| Compound | Case | Theory | Result |
|---|---|---|---|
| rutile germanium oxide | point defect Hg_Ge, charge 0, spin 1, about D2h symmetry, nucleus: Ge with 6 O at 1.84 to 1.93 Å, 2.95 Å from the atom with the most spin, mean of 2 alike | r2SCAN on HSE06 geometries | germanium-73 quadrupole coupling constant (QCC) -26.4 MHz; spin density integrated over the atom's Voronoi cell -0.003 electrons |
| aluminium nitride (AlN) | (Ge_Al + Ti_Al) complex, charge +1, spin 1/2, about Cs symmetry, nucleus: Ge with 4 N at 1.86 to 1.89 Å, part of the defect, 3.24 Å from the atom with the most spin | HSE06 | germanium-73 quadrupole coupling constant (QCC) 10.1 MHz; electric field gradient asymmetry parameter 0.85; spin density integrated over the atom's Voronoi cell 0.011 electrons; atomic s spin population ρ_s (PAW sphere) 0.005 electrons; p-orbital spin population in the atom's PAW sphere 0.006 electrons |